| Crystal | Symmetry | Case | Theory | Remark | Result |
|---|---|---|---|---|---|
| ordered W0.5Mo0.5S2 | - | ultrathin sheet | DFT-PBEsol | doubtful: the gap is so narrow that the bands may be crossed or inverted | calculated VBM–CBM gap 0.03 eV |
| Nb2WCN2 | Amm2 | neutral N vacancy (next to 2 Nb and 4 W), 30-atom cell | DFT-PBEsol | - | N(E) within ~0.4 eV of EF 0.334 states/eV per atom |
| Sn2Si3C2Ge3 | R3m | (11-20) surface, 7.4 Å film | optB86b-vdW | - | N(E) within ~0.2 eV of EF 0.299 states/eV per atom |
| LiHg3 | P63/mmc | Zn substituting for Li, 1 in 6 | DFT (LDA) | - | a-axis lattice constant 6.185 Å; lattice parameter c 4.698 Å; ⟨dNN⟩ (dopant site, 12-fold coordination) 3.021 Å; relative change in mean atomic volume 0.723 % |
| Fe1 H8 Mg2 Sr1 | P-3m1 | substitutional bismuth impurity at the magnesium site (Bi_Mg), 1/6 substitution | DFT-PBE | doubtful | net spin magnetisation per cell 0.333 Bohr magnetons; largest single-site spin moment (m_max) 0.064 Bohr magnetons |
| ordered Sc0.8In0.2N | C2/m | - | PET-OMat-S (machine-learned potential) | - | cell volume per atom 11.8 Å³ per atom |
| In1 N4 Sc2 Y1 | P4/mmm | substitutional oxygen impurity at the nitrogen site (O_N) (next to 2 In and 4 Sc), 1/16 substitution | vdW-DF-cx | doubtful | net spin magnetisation per cell 0.185 Bohr magnetons; largest single-site spin moment (m_max) 0.018 Bohr magnetons |
| As1 B5 P7 Sc3 | Pm | - | DFT-PBEsol | - | cell volume per atom 14.9 Å³ per atom |